Ba2InSnAs [P21/m] by r2SCAN → ΔHf -0.93 eV/atom
Pb3SnS4(010) surface [P21/m], 8.3 Å thick film by PBEsol → surface energy 0.29 J/m²